DFT results

Crystal	Case	Theory	Remark	Result
amorphous SiO2 with 4.1 OH per nm², carrying the product of O-H* + Ru(acac)2(CO)2 → O-Ru(acac)(CO)2* + Hacac	reaction Ru(acac)(CO)2* + H2 → RuH(CO)2* + Hacac, 1.45 nm² cell, gas at 10 Pa	transition-state theory on ωB97M-V//r²SCAN+rVV10	not checked against measurements; one patch of a glass that a learned potential made; the precursor's own reaction is doubtful; the slab has a lower form	Arrhenius activation energy of the reaction from the adsorbed state at 250 °C 0.90 eV; log10(k/s⁻¹) from the adsorbed state at 250 °C 3.5; lg(k$_{rev}$/s⁻¹), T = 250 °C 2.8; Arrhenius activation energy for desorption of the gaseous product at 250 °C 1.59 eV; lg(k$_{des}$/s⁻¹) for gaseous product desorption, T = 250 °C 3.1; log10 of the reactive sticking probability at 250 °C -5.6
amorphous MoO$_3$ with 4.1 OH/nm² (model of the native oxide on Mo)	reaction C2H3O2* + H2O → AcOH + OH* at a full inhibitor layer of acetic acid (bound by AcOH + OH* → C2H3O2* + H2O; 4.1 per nm²), 1.46 nm² supercell, gas pressure 10 Pa	transition-state theory on optB88-vdW//r²SCAN+rVV10	r2SCAN+rVV10 missed its lab check on layers' densities and losses; an upper limit; from a constrained structure, not a true saddle; one patch of a glass that a learned potential made; with estimated vibrations	Arrhenius activation energy of the reaction from the adsorbed state at 250 °C 0.53 eV; log10(k/s⁻¹) from the adsorbed state at 250 °C 8.7; log10 of the reactive sticking probability at 250 °C -3.4
Ru (0001), bare	reaction Hf(NMe2)4 → C8H23HfN4* + H* (by C-H scission; Hf(NMe2)4 = tetrakis(dimethylamido)hafnium) at a full inhibitor layer of 1-hexene (bound by BuCHCH2 → C6H11* + ½ H2; 4.4 per nm²), less one molecule per cell,, 1.57 nm² supercell, gas pressure 10 Pa	transition-state theory on r²SCAN+rVV10	not checked against measurements; with estimated vibrations	Arrhenius activation energy of the reaction from the adsorbed state at 250 °C 0.97 eV; log10 of the prefactor of the reaction from the adsorbed state in s⁻¹ at 250 °C 8.6; log10(k/s⁻¹) from the adsorbed state at 250 °C -0.7; lg(k$_{rev}$/s⁻¹), T = 250 °C 6.7; log10 of the reactive sticking probability at 250 °C -10.7
Co (0001), bare	reaction [C4H9O3P]H* + Hf(NMe2)4 → [C4H9O3P]Hf(NMe2)3* + HNMe2 (Hf(NMe2)4 = tetrakis(dimethylamido)hafnium) at a full inhibitor layer of butylphosphonic acid (bound by BuPO3H2 → PC4H10O3* + ½ H2; 5.4 per nm²), 1.47 nm² supercell, gas pressure 10 Pa	transition-state theory on optB88-vdW//r²SCAN+rVV10	not checked against measurements; a structure isn't fully relaxed; from a constrained structure, not a true saddle; with estimated vibrations	Arrhenius activation energy of the reaction from the adsorbed state at 250 °C 4.62 eV; log10(k/s⁻¹) from the adsorbed state at 250 °C -34.6; log10 of the reactive sticking probability at 250 °C -47.3
Cu (111), bare	reaction HfCp(NMe2)3 → C11H22HfN3* + H* (by C-H scission; HfCp(NMe2)3 = (cyclopentadienyl)tris(dimethylamido)hafnium) at a full inhibitor layer of (dimethylamino)dimethyl(octyl)silane (bound by SiMe2(nOct)(NMe2) → SiC12H28N* + ½ H2; 1.3 per nm²), 1.48 nm² supercell, gas pressure 10 Pa	transition-state theory on optB88-vdW//r²SCAN+rVV10	not checked against measurements; the inhibitors move aside, over an unknown barrier; with estimated vibrations	Arrhenius activation energy of the reaction from the adsorbed state at 250 °C 1.31 eV; log10(k/s⁻¹) from the adsorbed state at 250 °C 0.1; log10 of the reactive sticking probability at 250 °C -10.4
m-HfO$_2$(-111) with surface chlorine in both bridging (6.9 nm⁻²) and terminal (2.3 nm⁻²) positions	reaction Mo(CO)6 → Mo(CO)5* + CO, 1.31 nm² supercell, gas pressure 10 Pa	transition-state theory on rev-vdW-DF2//r²SCAN+rVV10	this method missed its lab check on sticking probabilities; includes the strain of a crowded layer	Arrhenius activation energy of the reaction from the adsorbed state at 250 °C 1.46 eV; log10(k/s⁻¹) from the adsorbed state at 250 °C 0.0; lg(k$_{rev}$/s⁻¹), T = 250 °C 7.6; log10 of the reactive sticking probability at 250 °C -14.1
bare TiN(100)	reaction HfCl4 → HfCl3* + Cl* at a full inhibitor layer of acetylacetone (enol) (bound by Hacac → C5H7O2* + ½ H2; 3.4 per nm²), 1.78 nm² cell, gas at 10 Pa	transition-state theory on r²SCAN+rVV10	not checked against measurements; from a constrained structure, not a true saddle; the top may be a constrained point on the way into the layer; with estimated vibrations	Arrhenius activation energy of the reaction from the adsorbed state at 250 °C 0.74 eV; log10(k/s⁻¹) from the adsorbed state at 250 °C 4.5; lg(k$_{rev}$/s⁻¹), T = 250 °C 8.3; log10(forward TOF / s⁻¹) at 250 °C, without the back reaction -5.2
amorphous WO3 with 4.1 OH per nm² (a model of tungsten's native oxide), carrying the product of O-H* + Mo(cht)(CO)3 → O-Mo(CO)3(cht·H)*	reaction Mo(CO)3(cht·H)* + H2 → MoH(CO)3* + cht·H2, 1.46 nm² supercell, gas pressure 10 Pa	transition-state theory on HSE06-D3(BJ)//r²SCAN+rVV10	not checked against measurements; a higher saddle may lie on the way; one patch of a glass that a learned potential made; the precursor's own reaction is doubtful	Arrhenius activation energy of the reaction from the adsorbed state at 250 °C 1.16 eV; log10(k/s⁻¹) from the adsorbed state at 250 °C -1.2; log10 of the reactive sticking probability at 250 °C -13.3